CoO₆PdTe [#163], temp. 600 K / r²SCAN+U / 50% thermal conductivity accumulation frequency: 81 cm^-1 / 90% thermal conductivity accumulation frequency: 210 cm^-1